First-principles data

ordered Hf<sub>0.5</sub>Zr<sub>0.5</sub>O<sub>2</sub> in Pc, Al<sub>Zr</sub>-Si<sub>Hf</sub> complex, polar orthorhombic phase, Hf and Zr in alternate (001) planes, charge 0, spin 1/2, about C1 symmetry, nucleus: Zr with 7 O at 2.03 to 2.33 Å, 3.58 Å from the atom with the most spin
functional: r2SCAN on HSE06 geometries
remark: a lower, rearranged state exists; the isotropic part lacks core polarization; in a test radical the isotropic part was over 25% off the all-electron value
Zr-91 spin-dipolar hyperfine constant A<sub>dip</sub> (A∥ = A<sub>iso</sub> + 2A_dip): -0.26 MHz

monoclinic zirconium oxide, Ni<sub>Zr</sub> center, charge +2, spin 1, about C1 symmetry, nucleus: Zr with 7 O at 2.03 to 2.38 Å, 2.38 Å from the atom with the most spin
functional: HSE06
remark: hardly checked against measurements for such a metal; a lower, rearranged state exists; the isotropic part lacks core polarization
Zr-91 spin-dipolar hyperfine constant A<sub>dip</sub> (A∥ = A<sub>iso</sub> + 2A_dip): -0.43 MHz